ordered In₀.₂₅Al₀.₇₅As₀.₇₅Sb₀.₂₅ in Cm, no. 8 by DFT (LDA) => formation energy from the elements -0.33 eV/atom
MnRbTe₂ in I4̄m2, no. 119 by PET-OMat-S (machine-learned potential) => formation energy from the elements -0.49 eV/atom
ordered Hf₀.₅Ti₀.₅Si₂ in C2/m, no. 12 by DFT-PBEsol => formation energy from the elements -0.65 eV/atom
Ti2SnSiO8 in I-4m2 by DFT-PBEsol (remark: doubtful: it includes the strain energy of another functional's geometry) => formation energy from the elements -2.40 eV/atom
SnPb₃ in C2/m, no. 12 by PW91 (remark: doubtful: it includes the strain energy of another functional's geometry) => formation energy from the elements 0.04 eV/atom
Ga3AlO6 in Cm by r²SCAN+D4 => formation energy from the elements -2.44 eV/atom
Hf2TiSe6 in C2/m, sheet, 1 layer by r²SCAN+D3(BJ) => formation energy from the elements -1.38 eV/atom
ordered Ga₀.₅Al₀.₅ in R3̄m, no. 166 by RPBE (remark: doubtful: it includes the strain energy of another functional's geometry) => formation energy from the elements 0.06 eV/atom
In₃PAs₂ in P3m1, no. 156 by DFT-PBE (remark: doubtful: it includes the strain energy of another functional's geometry) => formation energy from the elements -0.23 eV/atom
ordered Ta₀.₅Nb₀.₅ in P4/nmm, no. 129 by PET-OMat-S (machine-learned potential) => formation energy from the elements 0.00 eV/atom
Hf5WMo2N8 in Pm by PET-OMat-S (machine-learned potential) => formation energy from the elements -1.20 eV/atom
B2 MgAg in Pm-3m by PET-MAD-S 1.6 (machine-learned potential) => formation energy from the elements -0.22 eV/atom; vs measured: formation enthalpy = -37.6 kJ/mol (B2)
NiTiS₂ in Imm2, no. 44 by MACE-MPA-0 (machine-learned potential) => formation energy from the elements -0.95 eV/atom
GaSb in Pa-3 by PET-OMat-S (machine-learned potential) => formation energy from the elements -0.05 eV/atom; vs measured: GaSb (zincblende, F-43m): formation enthalpy = -43.9 kJ/mol (300 K)
MgSiO3 in Ibam by r²SCAN+D3(BJ)-ATM => formation energy from the elements -3.02 eV/atom; vs measured: MgSiO3 (I): formation enthalpy = -1548.9 kJ/mol (298.15 K, HF solution calorimetry)
ordered GaTe₀.₅Se₀.₅ in R3m, no. 160, two-dimensional structure, 1L by PBE+D3(BJ) => formation energy from the elements -0.35 eV/atom
ordered Ga₀.₅Al₁.₅O₃ in R3, no. 146 by DFT-PBEsol => formation energy from the elements -2.85 eV/atom
hexagonal perovskite NiRbCl₃ by PET-OMat-S (machine-learned potential) => formation energy from the elements -1.35 eV/atom
NiPdSi in P3m1, no. 156 by SevenNet-0 (machine-learned potential) => formation energy from the elements -0.50 eV/atom
ordered ZnSe₀.₅Te₀.₂₅S₀.₂₅ in I4̄2m, no. 121 by DFT-r2SCAN => formation energy from the elements -0.79 eV/atom
Nb₆B₃C in Amm2, no. 38 by DFT-PBEsol => formation energy from the elements -0.61 eV/atom
Al₂GaAs₃ in Immm, no. 71 by DFT-PBEsol => formation energy from the elements -0.17 eV/atom
In₃Lu in Pm3̄m, no. 221 by MACE-MPA-0 (machine-learned potential) => formation energy from the elements -0.35 eV/atom
Al3B3N3Sb2P in P-62m by PBE+D3(BJ) => formation energy from the elements 0.03 eV/atom
InAlO3 in R3c by rSCAN (remark: doubtful: it includes the strain energy of another functional's geometry) => formation energy from the elements -2.52 eV/atom
Ge₃Si₁₁ in Imm2, no. 44 by DFT-PBEsol => formation energy from the elements 0.01 eV/atom
ordered Y₃CdAl₀.₅Ga₀.₅S₇ in P3, no. 143 by PET-MAD-S 1.6 (machine-learned potential) => formation energy from the elements -1.85 eV/atom
Co₅Fe₂ in C2/m, no. 12 by DFT-PBE (remark: doubtful: it includes the strain energy of another functional's geometry) => formation energy from the elements 0.04 eV/atom
PdNa₂F₄ in P2₁/c, no. 14 by SevenNet-0 (machine-learned potential) => formation energy from the elements -2.10 eV/atom
In3GaAl2N6 in Cm by PET-OMAD-S (machine-learned potential) => formation energy from the elements -0.51 eV/atom
Ga₂AlIn₃N₆ in C2/m, no. 12 by DFT-PBEsol (remark: doubtful: it includes the strain energy of another functional's geometry) => formation energy from the elements -0.29 eV/atom
ordered Sb₂S₁.₅Te₁.₅ in C2/m, no. 12, two-dimensional structure, 1L by r²SCAN+D3(BJ) (remark: doubtful: it includes the strain energy of another functional's geometry) => formation energy from the elements -0.14 eV/atom